First-principles data

4H-silicon carbide, Ni<sub>Si</sub>, 4H polytype, charge -1, spin 3/2, on the hexagonal site of Si, about C3v symmetry, nucleus: C with 4 Si at 1.88 to 1.89 Å, 4.75 Å from the atom with the most spin, mean of 3 alike by r2SCAN on HSE06 geometries (remark: in a test radical the isotropic part was over 25% off the all-electron value) -> isotropic ¹³C hyperfine coupling constant 4.14 MHz, axial component b of the carbon-13 hyperfine tensor (A∥ = a + 2b) 0.80 MHz
one layer of GaTe, isostructural with monolayer GaSe, placed on one polar layer of α-In<sub>2</sub>Se<sub>3</sub>, 1×1 on 1×1 cells, the polar layer strained to fit, the polar layer's dipole away from GaSe-type GaTe, which lies on its sixfold side by r2SCAN+rVV10 (remark: not checked against measurements) -> highest valence-band energy minus the top-side vacuum energy, at 0.23 of the way from the Γ point to the K point -5.400 eV, proportion of the valence-band-edge state localised in layer 1 from the bottom 12 %, proportion of the valence-band-edge state localised in layer 2 from the bottom 88 %, energy of the conduction band bottom at the zone centre with the top-side vacuum level set to zero -5.104 eV, proportion of the conduction-band-edge state localised in layer 1 from the bottom 72 %, proportion of the conduction-band-edge state localised in layer 2 from the bottom 28 %
pristine TiN(100), O atom (bonded to H and C, and to Ti of the surface) of intact adsorbed tBuCOOH, surface coverage 0.86 nm⁻² by r2SCAN+rVV10 (remark: at best metastable, as a reacted form is lower) -> internuclear distance of the oxygen-hydrogen bond 0.97 Å, internuclear distance of the oxygen-carbon bond 1.56 Å, O–Ti bond length to the surface 2.13 Å, z − z(top heavy atom of the adsorbate-free surface) 2.0 Å
Pd<sub>2</sub>Mg [Pnma], r²SCAN meta-GGA geometry, axes labelled c, a, b from longest to shortest by PBEsol -> product of bulk resistivity and electron mean free path for current along a, with constant mean free path 14.5 ×10⁻¹⁶ Ω m², resistivity–mean free path product for transport along b, constant-λ approximation 30.0 ×10⁻¹⁶ Ω m², (ρ₀λ)_c, constant mean free path 16.3 ×10⁻¹⁶ Ω m², ρλ (constant λ, from direction-averaged σ) 18.4 ×10⁻¹⁶ Ω m²
Ir(111) + 1.0 Cl nm⁻² (terrace), etch step *Ir + *Cl → IrCl(g) (the Ir is an adatom, and takes Cl from the terrace), 1.02 nm^2 surface supercell by r2SCAN+rVV10 (remark: not checked against measurements; the open-shell product is less sure; the saddle may be that of another motion) -> overall energy barrier, desorption included (largest energy rise from any state to any later state) 5.26 eV
reactant complex of the gas-phase oxidative addition Rh(C2H4)Cp + CH4 → RhH(C2H4)(CH3)Cp, total electron spin 0 by ωB97X-D3(BJ) -> entropy minus the summed entropies of the isolated reactants, all at 1 bar and 298 K -125.3 J/(mol K), Hirshfeld partial charge summed over the first reactant's atoms -0.04 e
layer of adsorbed CO on Si/Ti-terminated C54-phase TiSi<sub>2</sub>(131) (lattice parameters a < b < c), cell cross-section 1.11 nm^2 by rev-vdW-DF2 (remark: not checked against measurements; the surface itself rearranges; a forced packing, past saturation) -> average adsorption energy per adsorbate at a coverage of 14.5 nm⁻² (negative if bound) -0.72 eV
GaAs [F-43m], As on Ga's site at the Ga core of the 90° Shockley partial, Burgers vector 1/6⟨112⟩, line along ⟨110⟩, glide plane (111), core structure: glide set, with the double-period reconstruction, one defect per 16.0 Å of line by HSE06 on r2SCAN geometries (remark: the same calculation in r2SCAN missed its lab check in Si; includes the potential of a charged line, which depends on the cell) -> E<sub>b</sub> to the dislocation (E<sub>b</sub> > 0 attractive), E<sub>F</sub> − E<sub>VBM</sub> = 0.45 eV 1.88 eV, E<sub>b</sub> to the dislocation (E<sub>b</sub> > 0 attractive), E<sub>F</sub> − E<sub>VBM</sub> = 1.19 eV 1.19 eV
gas-phase dissociative electron attachment e⁻ + Ir(acac)(CO) → Ir(CO)⁻ + acac, acac: acetylacetonato by ωB97M-V//ωB97X-D3(BJ) (remark: not checked against measurements) -> thermochemical threshold E<sub>th</sub>(0 K) 2.62 eV
(101) surface of α-cristobalite SiO<sub>2</sub> with a single-silanol density of 4.9 nm⁻², O atom (in C6H18N3O3Sn; bonded to H and O; donating an H bond to O) of the adsorbed product of the step O-Sn(NMe2)3* + O3 → O-Sn(NMe2)2(NMeCH2-OOOH)* (earlier: Sn(NMe2)4 binds at O-H and loses NMe2 as HNMe2), surface coverage 0.61 nm⁻² by r2SCAN ΔSCF on r2SCAN+rVV10 geometries (remark: its lab check passed, but had no case like this; the product may have lower forms; less sure, as electrons probably drifted into a level that the hole pulls down) -> O 1s binding energy (referenced to the vacuum level of the adsorbate-free surface, calibrated to one measured line) 539.37 eV, O 1s relative binding energy (substrate line set to zero) 1.40 eV, O 1s core-level shift from the substrate line (final-state part only) -0.18 eV
a-Al<sub>2</sub>O<sub>3</sub> (7.2 OH/nm²), reaction O-H* + MoO2Cl2 → O-MoO2Cl* + HCl at a full inhibitor layer of CF3C2H4SH (bound by CF3C2H4SH + OH* → C3H4SF3* + H2O; 2.7 per nm²), 1.11 nm² periodic slab, gas held at 10 Pa by transition-state theory on HSE06-D3(BJ)//r2SCAN+rVV10 (remark: not checked against measurements; an unconfirmed saddle; one patch of a glass that a learned potential made; the slab has a lower form; with estimated vibrations) -> log10(k/s⁻¹) from the adsorbed state at 400 °C 2.2
single W adatom on the Cu_0.75In_0.25 top layer of Cu(100) by PBEsol (remark: the same calculation in r2SCAN+rVV10 missed its lab check on metal adatoms; the adatom is metastable, as it's lower once it enters or rearranges the surface; functionals disagree on its spin; the added element's arrangement is assumed) -> E<sub>ads</sub> (vs. isolated atom, negative = bound) -4.082 eV
the reaction RuH2(PF3)3* → RuH2(PF3)2* + PF3* on Al-terminated RuAl(100) by rev-vdW-DF2 -> r(Ru···P) of the scissile bond in the transition structure 2.60 Å, imaginary frequency of the transition state (magnitude, rigid slab) 167 cm-1, net charge on the adsorbate at the saddle point (Bader partitioning) -1.59 e, zero-point energy contribution to the forward activation barrier -0.01 eV
the 180° domain wall on (21-30) in wurtzite ZnO, an IDB* with a kink every 2½ cells, whose step moves those kinks, at +2% biaxial strain across the polar axis by r2SCAN (remark: not checked against measurements) -> domain wall energy density 163.1 mJ/m², domain-wall sideways-motion barrier per unit area (entire wall advancing one step) 64.9 mJ/m², domain-to-domain polarization change, ΔP 152.3 μC cm⁻²
isolated neutral Mo–Sb atom pair, for the lowest-energy unrestricted determinant found by scalar-relativistic r2SCAN -> expectation value of the S² operator with the atoms 2.4 Å apart 4.70
gas-phase reaction CH2C(NH2)NH2 → CH2CNH + NH3 by CCSD(T)//PBE0-D3(BJ) (remark: not checked against measurements) -> reaction enthalpy at 298 K 94.3 kJ mol⁻¹
SiH<sub>2</sub>F<sub>2</sub>* dissociation to SiH<sub>2</sub>F* + F* on Si-terminated RhSi(011), a MnP-type structure indexed with b < a < c by harmonic transition-state theory on optB88-vdW//rev-vdW-DF2 (remark: the same calculation in rev-vdW-DF2 missed its lab check on barriers; further bonds break past the saddle) -> log10 k<sub>f</sub>(200 °C) in s⁻¹ 9.1, log10 k<sub>f</sub>(300 °C) in s⁻¹ 9.7, log10 k<sub>f</sub>(400 °C) in s⁻¹ 10.1, 300 °C reverse rate constant per site at unit coverages, log10(k/s⁻¹) 2.2, log10 of the reaction probability per gas-surface collision at 300 °C -2.3
clean ruthenium (0001) surface, tetrakis(tert-butoxo)hafnium adsorbed on a full inhibitor layer of acetylacetone (enol) (bound by Hacac → C5H7O2* + ½ H2; 2.5 per nm²), simulation cell cross-section 1.57 nm² by transition-state theory on optB88-vdW//r2SCAN+rVV10 (remark: not checked against measurements; with estimated vibrations) -> Arrhenius activation energy E<sub>a</sub>,des for desorption of the intact molecule, T = 250 °C 1.37 eV, log10 k<sub>des</sub> (k<sub>des</sub> in s⁻¹) for desorption of the intact molecule at 150 °C 4.5, log10 k<sub>des</sub> (k<sub>des</sub> in s⁻¹) for desorption of the intact molecule at 250 °C 7.6, log10 k<sub>des</sub> (k<sub>des</sub> in s⁻¹) for desorption of the intact molecule at 350 °C 9.7
wurtzite AlN with Lu on 8.33% of the cation sites, stress-free, one quasi-random Al44Lu4N48 cell, single domain by r2SCAN+rVV10 (remark: not checked against measurements) -> stiffness coefficient C11 368 GPa, stiffness coefficient C12 142 GPa, stiffness coefficient C13 117 GPa, stiffness coefficient C33 330 GPa, stiffness coefficient C44 113 GPa
NbPS [Immm], structure optimized with r2SCAN, axes chosen so that c > b > a by LAK -> ⟨v<sub>F</sub>⟩ 3.69 ×10⁵ m/s
gas-phase reaction Ru(acac)2 → Ru(acac) + acac, acac: acetylacetonato by PBE0-D3(BJ) -> interatomic distance from ruthenium to the oxygen atom of the leaving ligand in the reactant 1.992 Å, total Wiberg-Mayer bond order to the leaving ligand 0.92, sum of Bader atomic charges over the leaving ligand in the reactant -0.64 e, electronic dissociation energy with fragments kept at their geometries in the reactant 525 kJ mol⁻¹
W-site In in free-standing 2H-WSe<sub>2</sub> single layer by rev-vdW-DF2 (remark: not checked against measurements) -> formation energy when neutral (from solid In and bcc W) 4.11 eV
free-standing (001) slab of tetragonal (P42/nmc) HfO<sub>2</sub> with 6 cation layers, indexed with a = 3.6 Å, b = 3.6 Å, c = 5.2 Å, coverage of 1 HCl per 25 Å² on each surface by LDA on r2SCAN+rVV10 geometries (remark: not checked against measurements) -> energy of the parent bulk crystal relative to the bulk monoclinic (P21/c) phase 114.6 meV per cation
amorphous Ga-Zn-O with Ga:Zn = 1:1, Ga atom (neighbours O at 1.81, 1.83, 1.85 and 1.92 Å; nearest metal Zn at 2.78 Å; 3.01 Å from the defect) at interstitial H (charge 0; as H on metal; nearest metals Zn at 1.7 Å, Zn at 2.0 Å, Ga at 3.0 Å, Ga at 3.1 Å and Ga at 3.1 Å) by LAK on r2SCAN geometries (remark: a learned potential made the glass; this form is never the stable one in HSE06) -> s-orbital spin population in the atom's PAW sphere -0.002 electrons, l = 1 projected spin population in the atom's PAW augmentation sphere -0.002 electrons, net spin of d character in the atom's projector augmented-wave sphere 0.002 electrons
BTO [P4mm], tetragonal perovskite structure, in tension along [001], other stresses relaxed by PBEsol (remark: in r2SCAN the structure is unstable, or nearly so, even before it's strained) -> tensile Cauchy stress σ at a strain of 1% 0.92 GPa, tensile Cauchy stress σ at a strain of 2.5% 1.99 GPa, tensile Cauchy stress σ at a strain of 5% 3.12 GPa, tensile Cauchy stress σ at a strain of 7.5% 3.73 GPa, tensile Cauchy stress σ at a strain of 8.8% 3.94 GPa, tensile Cauchy stress σ at a strain of 10% 4.02 GPa
the reaction SiFCH3* → CH3* + SiF* on Ni/Si-terminated NiSi(111) by harmonic transition-state theory on rev-vdW-DF2 (remark: this method missed its lab check on barriers) -> log10 k<sub>f</sub>(200 °C) in s⁻¹ 2.3, log10 k<sub>f</sub>(300 °C) in s⁻¹ 4.0, log10 k<sub>f</sub>(400 °C) in s⁻¹ 5.2, 300 °C reverse rate constant per site at unit coverages, log10(k/s⁻¹) -2.1
isolated neutral Na–Sr atom pair, for the lowest-energy unrestricted determinant found by scalar-relativistic r2SCAN -> expectation value of the S² operator with the atoms 1.8 Å apart 0.90, expectation value of the S² operator with the atoms 2 Å apart 0.92, expectation value of the S² operator with the atoms 2.2 Å apart 0.93, expectation value of the S² operator with the atoms 2.4 Å apart 0.94, expectation value of the S² operator with the atoms 2.6 Å apart 0.78, expectation value of the S² operator with the atoms 2.8 Å apart 0.78
gas-phase dissociation IMe⁺ → C4H5N2 (SMILES C[N+]1=[C-][N]C=C1) + CH3⁺, parent molecule: 1,3-dimethylimidazol-2-ylidene by ωB97M-V//ωB97X-D3(BJ) (remark: not checked against measurements) -> dissociation energy (T = 0 K) 5.22 eV
beta-silicon nitride, Gd<sub>Si</sub> by DD-RSH-CAM (remark: this charge state isn't settled) -> nearest-neighbour Gd–N distance, charge state -1 2.13 Å, displacement of Gd from the lattice site in charge state -1 0.17 Å
decomposition of surface-bound SiH<sub>3</sub>CH<sub>3</sub> to surface-bound CH<sub>3</sub> and SiH<sub>3</sub> on silicon-terminated CoSi<sub>2</sub>(111) by harmonic transition-state theory on rev-vdW-DF2 (remark: this method missed its lab check on barriers) -> log10 k<sub>f</sub>(200 °C) in s⁻¹ -6.2, log10 k<sub>f</sub>(300 °C) in s⁻¹ -3.1, log10 k<sub>f</sub>(400 °C) in s⁻¹ -0.9, 300 °C reverse rate constant per site at unit coverages, log10(k/s⁻¹) -8.1, log10 of the reaction probability per gas-surface collision at 300 °C -15.6
Cu at the coincidence-site interface formed by Ru(0001) and low (α) quartz SiO<sub>2</sub>(0001) with O termination, one solute atom per 0.82 nm², with SiO<sub>2</sub> strained -0.9% and -0.9% to fit a 13:4 surface-cell match at 13.9° rotation by r2SCAN (remark: not checked against measurements; an idealized interface, with no sites tried inside the SiO2) -> E<sub>seg</sub>,min (from a bulk Ru substitutional site, negative if bound) -0.95 eV
a-TiO<sub>2</sub> (4.1 OH/nm²), reaction Ru(cymene)(chd) → Ru(cymene)* + chd (Ru(cymene)(chd) = (1,3-cyclohexadiene)(p-cymene)ruthenium), simulation cell cross-section 1.46 nm² by r2SCAN+rVV10 (remark: one patch of a glass that a learned potential made; the saddle covers only part of the step) -> Ru–O separation at the saddle point for the bond that forms 2.12 Å, smallest of the 4 scissile ruthenium–carbon bond distances at the transition state 2.71 Å, longest ruthenium–carbon distance in the transition state among the 4 such bonds broken in the reaction 4.19 Å, lower bound on the imaginary frequency of the transition state 70 cm-1